At the GGA-PBEsol level, trigonal AgC2N3 (shear strain of +6.75% between the [0001] and [11-20] directions) shows a strain energy per atom of 0.376 meV per atom and a shear stress of 0.122 GPa. At the PET-MAD-S 1.6 (machine-learned potential) level, InBPAs (Pmm2) (remark: without LO-TO splitting) shows a highest phonon wavenumber at q = 0 (without LO–TO splitting) of 619 cm⁻¹. According to AM05, Ag2TlBiCl6 (R3) has an E_f of -0.72 eV atom⁻¹. According to r²SCAN, CsGeSbI6 (P312) (in the TlGeSbI6 lattice) has a mean nearest-neighbour (NN) spacing of 3.048 angstrom and a mean distance d_avg of the 6 nearest atoms from the Cs site of 3.615 angstrom.